Simulation summary

In experiments on Ni2P (P-62m), the formation enthalpy is -44 kcal/mol, or -0.636 eV/atom (298 K). We ran revTPSS on Ni2P (space group P-62m) and found that its heat of formation is -0.52 eV atom⁻¹. We ran DFT (r2SCAN) on Nb$_{2}$CSb MAX phase and found that its heat of formation is -0.50 eV atom⁻¹. We ran hybrid DFT (HSE06) on MgZnTe$_{2}$ (space group I$\bar{4}$2d) and found that its heat of formation is -0.81 eV atom⁻¹. We ran PET-OMat-S (machine-learned potential) on TaNb3C2P2 (space group P3m1) and found that its heat of formation is -0.77 eV atom⁻¹. When WMoPt$_{2}$ (space group Pmm2) is calculated with hybrid DFT (HSE06) (remark: doubtful: it includes the strain energy of another functional's geometry), the heat of formation is -0.33 eV atom⁻¹. We ran rev-vdW-DF2 on MgCd$_{2}$Zn$_{3}$S$_{6}$ (space group Pmm2) (remark: doubtful: it includes the strain energy of another functional's geometry) and found that its heat of formation is -0.93 eV atom⁻¹. When AuGaSe$_{2}$ (space group P$\bar{4}$m2) is calculated with rev-vdW-DF2, the heat of formation is -0.24 eV atom⁻¹. When HfZrCTe (space group P-6m2) is calculated with hybrid DFT (HSE06), the heat of formation is -1.03 eV atom⁻¹.